Simulation summary

According to GGA-PBEsol, IrTaTi2 (space group P42/mmc) has a bulk modulus B of 209 GPa.
At the GGA-PBEsol level, FeCrF6 (space group R-3) (remark: not the ground state) shows a bulk modulus B of 23 GPa.
At the PET-OMAD-S (machine-learned potential) level, CuAuSrGe2 (space group I-4m2) shows a bulk modulus B of 76 GPa.
According to GGA-PBEsol, CuKCs4O2S (space group P4/mmm) has a bulk modulus B of 23 GPa.